{"formula": "Ra2S", "sg": "P-3m1", "xc": "r2SCAN+D4", "bulk elastic modulus [GPa]": 17}
{"formula": "ScFeGe", "sg": "P-62m", "xc": "r2SCAN", "net magnetization [μ_B/atom]": 0.00}
{"formula": "SrLaPt2", "sg": "Amm2", "xc": "r2SCAN", "density [g/cm3]": 9.97, "formation energy ΔE_cp relative to the most competing phases [meV atom⁻¹]": 34, "cohesive energy of the solid [eV per atom]": 5.35, "density of states at the Fermi energy [per eV per atom]": 0.54}
{"formula": "Gd3AlO6", "sg": "Cmc21", "xc": "r2SCAN", "remark": "the magnetic order is undecided", "net magnetization [μ_B/atom]": 0.70}